Computed values

Compound  Symmetry  Method  Remark  Energy of mixing ΔE_mix (reference states: YSc₅N₆ and YAl₅N₆, both in space group C2/m) [meV atom⁻¹]
YScAl4N6  Cm  SCAN  doubtful: it includes the strain energy of another functional's geometry  75.46